Calculated properties

β-Si3N4 (P63/m), C on Si's site next to Hf on Si's site, charge +1, spin 1/2, about C1 symmetry, nucleus: C with 3 N at 1.34 to 1.39 Å, part of the defect, 2.67 Å from the atom with the most spin by r2SCAN on HSE06 geometries (remark: in a test radical the isotropic part was over 25% off the all-electron value) => isotropic ¹³C hyperfine coupling constant 0.24 MHz, dipolar ¹³C hyperfine coupling constant T (A∥ = a_iso + 2T) 0.78 MHz
amorphous In-Ga oxide (In:Ga = 1:5), O atom (bonded to 1 In and 2 Ga; 2.90 Å from the defect) at an O vacancy holding two H (charge +2; as one H on metal and a hydroxyl; the missing O was bonded to 1 In and 2 Ga; nearest metals Ga at 1.8 Å, Ga at 1.9 Å, In at 2.5 Å, Ga at 3.2 Å and Ga at 3.6 Å) by r2SCAN (remark: such values missed their lab check; a learned potential made the glass) => nuclear quadrupole coupling constant C_Q of ¹⁷O 5.38 MHz, η_Q 0.41
CuBe (Pm3̄m, #221), brittle cleavage parallel to the (111) crystallographic plane, cut between atomic planes 0.77 Å apart, with Cu outermost on one side and Be on the other by r2SCAN => rigid-body separation energy E_sep at a crack opening of 0.15 Å 0.131 J/m2, rigid-body separation energy E_sep at a crack opening of 0.3 Å 0.432 J/m2, rigid-body separation energy E_sep at a crack opening of 0.45 Å 0.820 J/m2, rigid-body separation energy E_sep at a crack opening of 0.6 Å 1.245 J/m2, rigid-body separation energy E_sep at a crack opening of 0.8 Å 1.818 J/m2, rigid-body separation energy E_sep at a crack opening of 1.05 Å 2.487 J/m2
CH₃ on Si-terminated CoSi₂(111) with 9.9 Cl atoms per nm² preadsorbed, 1.12 nm² cell by rev-vdW-DF2 (remark: the surface itself rearranges; the layer rearranges into a higher form than its reference, and a lower one may exist; an adsorbed state may be short-lived; the layer has a lower arrangement that the search missed; may include a further rebuilding of the surface) => closest C(ads)–Si(surf) contact 1.88 Å, C–H bond length in the adsorbate 1.10 Å
corundum (Al₂O₃), point defect Os(Al), charge +2, spin 3/2, about C3 symmetry by HSE06 => total net spin on aluminum atoms 0.06 electrons, total net spin on oxygen atoms 0.88 electrons, total net spin on osmium atoms 2.07 electrons
amorphous indium zinc oxide with an atomic In:Zn ratio of 5:1, O atom (bonded to 3 In; 3.01 Å from the defect) at an O vacancy holding one H (charge -1; as H on metal; the missing O was bonded to 3 In; nearest metals In at 1.7 Å, In at 1.9 Å, In at 2.3 Å, Zn at 3.0 Å and In at 3.8 Å) by HSE06 on r2SCAN geometries (remark: such values missed their lab check; a learned potential made the glass; it may ionize in a larger cell; metals trap two of the electrons, and in HSE06 such forms are almost never as stable as charge +1) => nuclear quadrupole coupling constant C_Q of ¹⁷O 4.42 MHz
amorphous form of In₂O₃, O atom (bonded to 4 In; 3.31 Å from the defect) at an O vacancy (charge 0; the missing O was bonded to 4 In; nearest metals In at 1.7 Å, In at 2.0 Å, In at 2.3 Å, In at 2.7 Å and In at 3.4 Å) by r2SCAN (remark: not checked against measurements; a learned potential made the glass; with the core hole its sign may differ) => initial-state chemical shift of the O 1s binding energy from its mean in the defect-free film 0.33 eV, O 1s binding energy shift without final-state effects, relative to the same atom in the absence of the defect -0.02 eV
RuSi (Pm3̄m, #221), point defect Taᵢ by PBEsol on r2SCAN geometries (remark: not checked against measurements; it pushes an atom of Si off its site) => solution energy of Ta relative to bulk Ta 7.07 eV
Zn atom occupying an Zr site in amorphous Ni₅₀Zr₅₀, mean over sites by PBEsol on r2SCAN geometries (remark: not checked against measurements; a learned potential made the glass; only 1 site gave a value; sites were chosen for an easy hop of the host's atom) => vacancy binding energy, E_b, with a neighbouring Zr vacancy (positive if attractive) -0.15 eV, energy barrier for hopping into an adjacent Zr vacancy 0.30 eV
a single Si adatom on monolayer WS2 by r2SCAN+rVV10 (remark: this method missed its lab check on barriers; a lower route may have been missed; assumes that the spin changes freely along the path) => E_a for hopping along the fast-diffusion direction 0.397 eV
zinc-blende CdTe (F4̄3m, #216), nearest-neighbor P(Te)–Hᵢ pair, charge 0, C3v symmetry, local vibrational mode: the 3rd highest of 4, 2-fold degenerate by r2SCAN (remark: the structure may be metastable in r2SCAN) => change in harmonic wavenumber upon deuteration at the defect's H site -14.6 cm⁻¹, harmonic H/D frequency ratio with the defect's H replaced by D 1.054
amorphous indium zinc oxide with an atomic In:Zn ratio of 1:2, O atom (bonded to 4 Zn; 3.99 Å from the defect) at an O vacancy holding one H (charge +1; as H on metal; the missing O was bonded to 3 Zn; nearest metals Zn at 1.7 Å, Zn at 1.8 Å, Zn at 2.7 Å, Zn at 2.9 Å and Zn at 3.2 Å) by r2SCAN (remark: not checked against measurements; a learned potential made the glass; without the cell's charged background, about 0.2 eV higher per unit of positive charge; with the core hole its sign may differ) => initial-state chemical shift of the O 1s binding energy from its mean in the defect-free film -0.10 eV, O 1s binding energy shift without final-state effects, relative to the same atom in the absence of the defect -0.15 eV
interstitial hydrogen in amorphous indium gallium zinc oxide (In:Ga:Zn = 2:2:1), mean over sites by HISS + transition-state theory with r2SCAN prefactors (remark: a learned potential made the glass; not checked against measurements; leaves out hops that are too fast for the theory, which lowers the mean) => order of magnitude (log10) of the per-second rate at which the proton moves to another O by its lowest-barrier hop at 250 °C, charge state +1 6.7, order of magnitude (log10) of the per-second rate at which the proton moves to another O by its lowest-barrier hop at 400 °C, charge state +1 8.1
Ta2C (P-3m1), Mg migration by the vacancy mechanism, on Ta's site, paired with a vacancy of Ta, rich limits set by the pure elements or spontaneous vacancies, ignoring other compounds by r2SCAN (remark: this method missed its lab check; diffusion in real samples may be far faster) => diffusion activation energy at the equilibrium vacancy concentration under Ta-rich conditions 8.47 eV, diffusion activation energy at the equilibrium vacancy concentration under C-rich conditions 7.37 eV
Sn substituting for Zn near the a-Al₂O₃/a-InGaZn₄O₇ interface, 1.4 Å into the amorphous InGaZn4O7 from interface 2, at a site bonded to 4 O by HISS (remark: one site in one model; a metastable level in HSE06; the glass itself may hold the carrier; includes a wider rearrangement of the stack; not converged with the cell's size; the same calculation in HSE06 missed its lab check) => (+2/+1) charge transition level above the VBM of amorphous InGaZn₄O₇ 3.40 eV
cubic GaSb, point defect Cuᵢ, charge +1, no free-carrier scattering, 1e20 defects/cm³ by r2SCAN + T-matrix and Boltzmann transport (remark: this method missed its lab check on dopants that give free carriers; the defect's scattering is probably a little low) => relative decrease in lattice thermal conductivity κ_L at 300 K 35 %, increase in thermal resistivity at 300 K 15 m K/kW